According to DD-r2SCANH, Si at the P position (SiP) (site 3 of 3) in Ga2Al4P3As3 (space group Cm) (sublattice concentration 1/6) (remark: doubtful) has a M_tot per cell of 0.499 Bohr magnetons and a maximum local spin moment of 0.059 Bohr magnetons.
According to optB88-vdW, a neutral Li vacancy (VLi) (site 2 of 2) in Li2MgIrO4 (space group P2/m) (32-atom supercell) has a density of states within about 0.4 eV of the Fermi energy of 0.464 states/eV per atom, a spin polarisation in the vicinity of the Fermi level of -21.96 %, a M_tot per cell of 3.089 Bohr magnetons and a maximum local spin moment of 0.431 Bohr magnetons.
At the DFT (PBEsol) level, the (11-20) surface plane of MoGeO2 (space group R-3m) (5.6 Å thick layer) shows a work function φ of 4.21 eV.
At the DFT (r2SCAN) level, the (110) surface plane of BaY4In5 (space group P4/mmm) (10.7 Å thick layer) shows a density of states within about 0.2 eV of the Fermi energy of 0.660 states/eV per atom.
At the HSEsol level, W at the Si position (WSi) in Hf5Si3 (space group P6_3/mcm) (sublattice concentration 1/12) shows a density of states within about 0.4 eV of the Fermi energy of 0.413 states/eV per atom.
According to hybrid DFT (HSE06), Ga4Al19InP12Sb12 (space group Cm) has a calculated largest eigenvalue gap in the neighborhood of the Fermi level of 1.081 eV and a calculated ε(lowest unoccupied) − ε(highest occupied) of 1.081 eV.
According to DFT (PBEsol), the (11-20) surface plane of LuBiO3 (space group R3c) (11.8 Å thick layer) has a CBM depth below vacuum of 3.30 eV.
At the DFT (LDA) level, S at the P position (SP) in InGa3PAs3 (space group P3m1) (sublattice concentration 1/4) shows a calculated ε(lowest unoccupied) − ε(highest occupied) of 0.000 eV.
According to hybrid DFT (HSE06), the (100) surface plane of ZrPt7Si2 (space group I4/mmm) (4.0 Å thick layer) has a calculated Eg of 0.00 eV.
At the PBE0 level, In substituting for Cd (site 1 of 2) in MgCd3Te4 (space group I-42m) (1 in 12) shows a calculated largest eigenvalue gap in the neighborhood of the Fermi level of 1.119 eV and a maximum local spin moment of 0.218 Bohr magnetons.
According to DFT (PBEsol), Sb at the Co position (SbCo) in Co2C (dicobalt carbide) (space group Pnnm) (sublattice concentration 1/16) has a density of states within about 0.4 eV of the Fermi energy of 0.835 states/eV per atom.
At the DFT (PBEsol) level, neutral interstitial H (H_{i}) in La6UO12 (space group R-3) (relative to the pure elements, supercell of 38 atoms) shows an E_f of 0.31 eV.
According to DFT (r2SCAN), Sr at the Y position (SrY) in YWB4 (space group Pbam) (sublattice concentration 1/8) has a cell length a of 6.044 angstrom, a unit-cell parameter b of 11.71 angstrom, a c lattice constant of 3.624 angstrom, a mean dopant–neighbour distance over the 18 closest atoms of 2.867 angstrom and a relative change in volume per atom of 0.814 %.
At the MS2 level, MgZnPt6 (space group Fm-3m) shows a V/N of 14.6 Å³ per atom.
At the r2SCAN+SOC level, Ba3CaMg2 (space group P4/mmm) shows a V/N of 46.3 Å³ per atom.
According to DFT (PBEsol), KBr2 (space group C2/m) has a calculated Eg of 2.13 eV.